First-principles data

crystal	space group	case	functional	remark	isotropic hf interaction constant a of ⁶⁹Ga [MHz]	axial hyperfine coupling constant b of ⁶⁹Ga (with A∥ = a + 2b) [MHz]
GaN	-	complex formed by gallium-site lithium and nitrogen-site fluorine, charge +1, spin 1/2, about Cs symmetry, nucleus: Ga with 4 N at 1.93 to 1.94 Å, 1.94 Å from the atom with the most spin	PBEsol on HSE06 geometries	the isotropic part lacks core polarization	-69.9	2.02
β-Ga2O3	C2/m	Os on Ga's site, charge +2, spin 3/2, on the Ga site with 6 O at a mean 2.00 Å, about Cs symmetry, nucleus: Ga with 6 O at 1.90 to 2.19 Å, 3.14 Å from the atom with the most spin, mean of 2 alike	PBEsol on HSE06 geometries	the isotropic part lacks core polarization	43.2	1.84